Computed values

At the HSE06@PBE level, a two-dimensional (2D) nanosheet of As4S3Se3 (same cell size and shape as Sb4S3Se3) (remark: doubtful) shows an electron affinity of 5.05 eV. According to PBE, a two-dimensional (2D) nanosheet of zirconium tin sulfide (ZrSn2S6) has an electron affinity of 5.69 eV. At the PBE level, a two-dimensional (2D) nanosheet of Bi4SSe5 shows an electron affinity of 5.10 eV. At the HSEsol level, a two-dimensional (2D) nanosheet of MoSSe (remark: doubtful) shows an electron affinity of 3.78 eV. At the PBEsol+SOC level, a sheet of SnSiS2Se2 (-1.2% biaxial strain in its plane) (remark: doubtful) shows an electron affinity of 5.44 eV. According to LDA, a two-dimensional (2D) nanosheet of Ga2TeSe (remark: doubtful) has an electron affinity of 3.99 eV. According to PBE, a sheet of Mo4Se7S (+2% biaxial strain in its plane) (remark: doubtful) has an electron affinity of 3.91 eV. According to PBEsol, a two-dimensional (2D) nanosheet of Sn2HfS5Se has an electron affinity of 5.57 eV. According to rev-vdW-DF2, a two-dimensional (2D) nanosheet of PtSnS2Se2 (uniaxial ΔL/L0 = +0.5% along the in-plane direction orthogonal to a shortest lattice vector) (remark: doubtful) has an electron affinity of 4.64 eV. According to PBE, a two-dimensional (2D) nanosheet of Al3Se2S has an electron affinity of 3.90 eV. At the SCAN level, a two-dimensional (2D) nanosheet of Sb2S3 (both in-plane lattice constants changed by -1%) shows an electron affinity of 4.93 eV. At the WC level, a two-dimensional (2D) nanosheet of BiMnSbTe4 shows an electron affinity of 4.08 eV. At the WC level, a two-dimensional (2D) nanosheet of gallium telluride (GaTe) shows an electron affinity of 3.96 eV. According to PW91, a two-dimensional (2D) nanosheet of tungsten molybdenum sulfide (WMoS4) has an electron affinity of 4.05 eV. At the PBE0@PBE level, a two-dimensional (2D) nanosheet of GaSBr (both in-plane lattice constants changed by +1%) shows an electron affinity of 4.23 eV. At the WC level, a two-dimensional (2D) nanosheet of molybdenum sulfide (MoS2) shows an electron affinity of 4.17 eV. At the r2SCAN+SOC level, a two-dimensional (2D) nanosheet of WSSe shows an electron affinity of 3.89 eV. According to PBE0@PBE, a two-dimensional (2D) nanosheet of BiSbSe3 (remark: doubtful) has an electron affinity of 4.68 eV. According to HSE06@PBE, a two-dimensional (2D) nanosheet of Sb2Se3 has an electron affinity of 4.63 eV. At the MS2 level, a sheet of Bi2Te2Se (+2% biaxial strain in its plane) (remark: doubtful) shows an electron affinity of 5.20 eV. According to WC, a two-dimensional (2D) nanosheet of cobalt chloride (CoCl2) (+4% uniaxial strain along the shortest lattice vector) has an electron affinity of 6.10 eV. At the r2SCAN level, a two-dimensional (2D) nanosheet of Sn2ZrS3Se3 shows an electron affinity of 5.71 eV. According to HSE06@PBE, a two-dimensional (2D) nanosheet of In2SeS (remark: doubtful) has an electron affinity of 4.07 eV. According to HSE06, a two-dimensional (2D) nanosheet of Bi3SbTe6 has an electron affinity of 4.19 eV.